DFT results

Within r²SCAN, the vanadium trialuminide (001) surface (I4/mmm, #139) (D022 structure, 16.5 Å slab, relaxed in the 1×1 cell, cut between atomic planes 2.06 Å apart, with Al outermost on one side and V and Al on the other, on the side cut with Al outermost, for the outermost Al atom) (remark: r2SCAN probably overstates the clean faces' magnetism) is found to have an out-of-plane displacement Δz from the bulk site (positive outward) of -0.03 Å, an in-plane displacement from the bulk position of 0.00 Å, a QTAIM atomic charge of -0.03 e, a closest Al–Al separation of 2.646 Å and a magnetic moment on the atom of 0.04 Bohr magnetons.
Within B2GP-PLYP-D3(BJ)//ωB97X-D3(BJ), dissociative electron attachment to gas-phase CFClBrI yielding Br⁻ and CFClI (remark: not checked against measurements) is found to have a thermodynamic energy threshold E_thr at 0 K of -0.81 eV.
Within r²SCAN, an O atom (bonded to 1 In, 1 Ga and 1 Zn; 3.84 Å from the defect) at an O vacancy (charge 0; the missing O was bonded to 2 In and 1 Ga; nearest metals In at 1.7 Å, In at 1.8 Å, Ga at 2.2 Å, Ga at 2.9 Å and In at 3.4 Å) in amorphous InGaZnO4 of low density (5.24 g/cm³) (remark: such values missed their lab check; a learned potential made the glass) is found to have a ¹⁷O quadrupolar coupling constant C_Q of 5.78 MHz and a quadrupolar asymmetry of 0.26.
gaseous HfFCl2 (name: dichlorofluorohafnium) was studied in PBE0-D3(BJ)//ωB97X-D3(BJ) (remark: not checked against measurements), where its vertical ionization energy equals 8.19 eV, its ionization energy (adiabatic) equals 7.86 eV, its VEA equals 1.19 eV, its adiabatic electron affinity EA_ad equals 1.20 eV and its vertical detachment energy of the anion equals 1.35 eV.